DFT results

[r2SCAN shifted to the HSE06 gap] NaSn (space group I41/acd): refractive index at long wavelengths = 4.65, electronic permittivity = 21.7, refractive index at 589 nm = 3.02, birefringence at long wavelengths = 0.268, birefringence at 589 nm = 0.522, onset of direct absorption at 1 per μm = 0.98 eV
[r2SCAN shifted to the HSE06 gap] Cd1 Ga1 P1 S1 (space group R3m): refractive index at long wavelengths = 2.67, electronic permittivity = 7.11, refractive index at 589 nm = 2.96, birefringence at long wavelengths = 0.012, birefringence at 589 nm = 0.105, onset of direct absorption at 1 per μm = 2.19 eV
[r2SCAN+U shifted to the HSE06 gap] Cr1 F6 Ga1 Rb2 (space group Fm-3m): refractive index at long wavelengths = 1.66, electronic permittivity = 2.76, refractive index at 589 nm = 1.70, Abbe number = 22, onset of direct absorption at 1 per μm = 4.51 eV, calculated onset above band gap = 0.00 eV
[r2SCAN+rVV10 shifted to the HSE06 gap] Cs2 Gd1 I6 Li1 (space group Fm-3m): refractive index at long wavelengths = 1.90, electronic permittivity = 3.61, refractive index at 589 nm = 1.95, Abbe number = 24, onset of direct absorption at 1 per μm = 3.86 eV, calculated onset above band gap = 0.07 eV
[r2SCAN+U shifted to the HSE06 gap] Ba2 Ni1 O6 U1 (space group Fm-3m): refractive index at long wavelengths = 2.11, electronic permittivity = 4.44, refractive index at 589 nm = 2.17, Abbe number = 26, onset of direct absorption at 1 per μm = 4.10 eV, calculated onset above band gap = 0.87 eV
[r2SCAN shifted to the HSE06 gap] Ag1 Bi2 Li1 S4 (space group P2/m): refractive index at long wavelengths = 3.41, electronic permittivity = 11.6, refractive index at 589 nm = 4.23, birefringence at long wavelengths = 0.162, birefringence at 589 nm = 0.379, onset of direct absorption at 1 per μm = 1.97 eV
[r2SCAN+rVV10 shifted to the HSE06 gap] Au1 Se3 Sn1 Y1 (space group Pnma): refractive index at long wavelengths = 3.31, electronic permittivity = 11.0, refractive index at 589 nm = 4.16, birefringence at long wavelengths = 0.127, birefringence at 589 nm = 0.411, onset of direct absorption at 1 per μm = 1.58 eV
[r2SCAN shifted to the HSE06 gap] B2 Er2 Na2 O7 (space group P2_1/c): refractive index at long wavelengths = 1.73, electronic permittivity = 3.00, refractive index at 589 nm = 1.75, birefringence at long wavelengths = 0.028, birefringence at 589 nm = 0.029, Abbe number = 60